{"compound": "orthorhombic Sb3AsS6", "space_group": "Pmc21, No. 26", "system": "temperature: 300, carriers: electrons, doping: 19", "method": "r²SCAN's bands with HSE06's correction to the gap (with spin-orbit coupling)", "computed E_g^SOC [eV]": 1.43}